Computed values

[HSE06 on r2SCAN+rVV10 geometries] Y-doped m-Hf0.5Zr0.5O2 (space group P21/c), 6.25 cat.% Y, with 1.56% compensating and 3.12% uncompensated vacancies on the O sites, fully relaxed, single Hf15Zr15Y2O61 SQS (remark: not checked against measurements; an electronic state is unsure): highest occupied electronic level measured from that of the polar Pca2_1 structure, with energies lined up at the anions = 0.59 eV, conduction band minimum relative to that of the polar Pca21 phase (aligned at the anions) = 0.05 eV
[HSE06 on r2SCAN+rVV10 geometries] Pbcn-phase Hf0.5Zr0.5O2 with Ti substituting 9.38% of the cations, fully relaxed, single Zr15Hf14Ti3O64 SQS (remark: not checked against measurements): highest occupied electronic level measured from that of the polar Pca2_1 structure, with energies lined up at the anions = -0.36 eV, conduction band minimum relative to that of the polar Pca21 phase (aligned at the anions) = 0.18 eV
[HSE06 on r2SCAN+rVV10 geometries] tetragonal (P42/nmc) HfO2 with Y on 12.5% of the cation sites and F on 6.25% of the anion sites, stress-free, one quasi-random Hf28Y4O60F4 cell (remark: not checked against measurements; the tetragonal cell is distorted, and is tetragonal only on average): highest occupied electronic level measured from that of the polar Pca2_1 structure, with energies lined up at the anions = -0.06 eV, conduction band minimum relative to that of the polar Pca21 phase (aligned at the anions) = 0.06 eV
[HSE06 on r2SCAN+rVV10 geometries] Sr-doped tetragonal HfO2 (P42/nmc, 6.25% cation substitution, 3.12% of O sites vacant for charge compensation) with dopants sequentially filling adjacent cation planes perpendicular to the b axis of the polar phase, Hf30Sr2O62 supercell, zero stress (remark: not checked against measurements; the tetragonal cell is distorted, and is tetragonal only on average): highest occupied electronic level measured from that of the polar Pca2_1 structure, with energies lined up at the anions = 0.10 eV, conduction band minimum relative to that of the polar Pca21 phase (aligned at the anions) = 0.68 eV